Computed values

Within DFT-r2SCAN, MgZn2SSe2 [P3m1, trigonal] is found to have a formation enthalpy of -0.89 eV atom⁻¹.
Ba2Pd2Si3Ge3 [C2, monoclinic] was studied in DFT-HSE06, where its formation enthalpy equals -0.56 eV atom⁻¹.
Ra2LaOsO6 [Fm-3m] was studied in r2SCAN+rVV10 (remark: not the ground state), where its formation enthalpy equals -2.69 eV atom⁻¹.
Within PET-OMat-S (machine-learned potential), MgBeHg2S4 [I-42m] is found to have a formation enthalpy of -0.65 eV atom⁻¹.
Within SevenNet-0 (machine-learned potential), MgCdZn4Te6 [P3m1] is found to have a formation enthalpy of -0.55 eV atom⁻¹.
Within optPBE-vdW, V4Fe3Co3Al2 [I4/mmm, tetragonal] is found to have a formation enthalpy of -0.30 eV atom⁻¹.
Within r2SCAN+SOC, YPt2Zn3 [Imm2, orthorhombic] is found to have a formation enthalpy of -0.74 eV atom⁻¹.
Within DFT-r2SCAN, ZnPtAl5 [P4/mmm, tetragonal] is found to have a formation enthalpy of -0.32 eV atom⁻¹.
BaScHg2Al2 [P-3m1, trigonal] was studied in DFT-PBEsol, where its formation enthalpy equals -0.46 eV atom⁻¹.
Within vdW-DF3-opt1, Mg3Hf3Ir3InGa2 [Imm2] (remark: doubtful: it includes the strain energy of another functional's geometry) is found to have a formation enthalpy of -0.51 eV atom⁻¹.
Within PET-OMat-S (machine-learned potential), AlGa3Sb4 [P-43m, cubic] is found to have a formation enthalpy of -0.14 eV atom⁻¹.
Within vdW-DF2, TaAu2Al [P63/mmc] is found to have a formation enthalpy of 0.08 eV atom⁻¹.
Within DFT-HSE06, Na2YScSe3S [Pm] is found to have a formation enthalpy of -1.90 eV atom⁻¹.
Within DFT-HSE06, ScNbS4 [P2/c, monoclinic] is found to have a formation enthalpy of -1.32 eV atom⁻¹.
ScB3N4 [Pm, monoclinic] was studied in DFT-PBEsol, where its formation enthalpy equals -1.06 eV atom⁻¹.
MgLaRh4 [F-43m] was studied in DFT-HSE06 (remark: doubtful: it includes the strain energy of another functional's geometry), where its formation enthalpy equals -0.54 eV atom⁻¹.